HSE06 predicts that a Si dangling bond (backed by three Si, a centre of the Pb family) with N in place of the Si near the interface of SiO2 on Si(110) (0.8 Å into the Si from interface 2) (remark: one site in one model; not checked against measurements) has a passivation reaction energy (negative if exothermic) exchanging atoms with N2 molecules and Si (Fermi level at mid-gap of Si) of -1.46 eV.